We ran r2SCAN on Ag3TlBi2O6 (C2/m) (remark: doubtful: the cell and its end members may not have kept one structure) and found that its AgTlO$_2$–AgBiO$_2$ mixing energy (R-3m endmembers as reference) is -16.47 meV per atom.